C3 N8 Si3 [P-6, no. 174]
functional: r²SCAN
modulus of rigidity (Hill average): 176.8 GPa
polycrystalline Young's modulus (Hill): 440.5 GPa
stiffness matrix element C11: 583.4 GPa
stiffness matrix element C12: 231.2 GPa
stiffness matrix element C13: 93.47 GPa

Ag1 Au1 In5 Pd5 [Cm, no. 8], +0.5% biaxial strain in the (100) plane
functional: PET-OMAD-S (machine-learned potential)
atomic volume: 20.1 Å³/atom